1. FeScF5 (C2/c): r2SCAN+U, with HSE06's ε∞ highest vibration at Γ, with the longitudinal shift 703 cm⁻¹, static birefringence 1.26
2. As2 Cs1 Ta1(101) slab (#122): r²SCAN (remark: perhaps lowered by a distortion) surface energy 0.55 J/m2
3. Cu1 S1 Se1 (#198): r²SCAN ratio of the second-greatest to the greatest of the three principal plasma energies 1, transmittance of daylight through a film 10 nm thick 66 %, plasmonic quality −ε1/ε2 at 633 nm 0.00, reflectance at 633 nm 11 %, contrast of the reflectance between polarisations at 633 nm 0 points, redness a* less yellowness b* 9.0
4. Ca2 O7 Rb10 (#1): r²SCAN calculated least direct gap 1.79 eV